Calculated properties

## m-HfO₂, Sr atom occupying a Hf lattice site paired with a W atom occupying a Hf lattice site, charge +1, spin 1/2, about C1 symmetry, nucleus: Hf with 7 O at 2.02 to 2.24 Å, 3.08 Å from the atom with the most spin
r2SCAN on HSE06 geometries results
remark: this charge is never the stable one
Voronoi atomic spin population ρ: -0.005 electrons